Computed values

Q: What does HSE06 give for the B_{Al}–V_{Al} pair in wurtzite AlN (charge -2, spin 1/2, about C1 symmetry, nucleus: Al with 4 N at 1.88 to 1.94 Å, 1.94 Å from the atom with the most spin)?
A: The quadrupole coupling eQVzz/h of ²⁷Al is 5.40 MHz, the field-gradient asymmetry η is 0.40, the net spin on the atom (in its Voronoi cell) is 0.000 electrons, the net s spin on the atom (in its PAW sphere) is -0.003 electrons, the net p spin on the atom (in its PAW sphere) is -0.005 electrons and the net d spin on the atom (in its PAW sphere) is 0.003 electrons.

Task: estimate the r2SCAN on HSE06 geometries result for a V_{Al} center in corundum (Al2O3) (charge +1, spin 1, about C1 symmetry, nucleus: Al with 6 O at 1.84 to 1.96 Å, 1.91 Å from the atom with the most spin) (remark: the state is in doubt).
Answer: quadrupole coupling eQVzz/h of ²⁷Al 6.58 MHz and net spin on the atom (in its Voronoi cell) -0.005 electrons

Task: estimate the r2SCAN on HSE06 geometries result for the Al_{Si}–H_{i} pair in β-N4Si3 (space group P63/m, hexagonal) (charge -1, spin 1/2, about Cs symmetry, nucleus: Al with 4 N at 1.83 to 1.84 Å, part of the defect, 2.59 Å from the atom with the most spin) (remark: this charge is never the stable one).
Answer: quadrupole coupling eQVzz/h of ²⁷Al 2.60 MHz and net spin on the atom (in its Voronoi cell) -0.002 electrons

Q: What does r2SCAN on HSE06 geometries give for the Al_{Ga}–O_{i} pair in monoclinic Ga2O3 (charge -1, spin 1/2, on the Ga site with 6 O at a mean 2.00 Å, about C1 symmetry, nucleus: Al with 6 O at 1.81 to 2.02 Å, part of the defect, 3.47 Å from the atom with the most spin) (remark: this charge is never the stable one)?
A: The quadrupole coupling eQVzz/h of ²⁷Al is -6.02 MHz and the net spin on the atom (in its Voronoi cell) is 0.001 electrons.

Task: estimate the HSE06 result for Al on Si's site next to interstitial Cu in α-quartz SiO2 (space group P3221) (charge -1, spin 1/2, about C2 symmetry, nucleus: Al with 4 O at 1.69 to 1.75 Å, part of the defect, 2.7 Å from the atom with the most spin) (remark: this charge is never the stable one).
Answer: quadrupole coupling eQVzz/h of ²⁷Al -7.76 MHz, field-gradient asymmetry η 0.83, net spin on the atom (in its Voronoi cell) 0.001 electrons and net d spin on the atom (in its PAW sphere) 0.001 electrons

Task: estimate the DD-PBE0 on HSE06 geometries result for the Al_{Ga}–N_{i} pair in wurtzite GaN (space group P63mc, hexagonal) (charge +2, spin 1/2, about C1 symmetry, nucleus: Al with 4 N at 1.84 to 1.91 Å, part of the defect, 1.91 Å from the atom with the most spin).
Answer: quadrupole coupling eQVzz/h of ²⁷Al 19.3 MHz and net spin on the atom (in its Voronoi cell) 0.013 electrons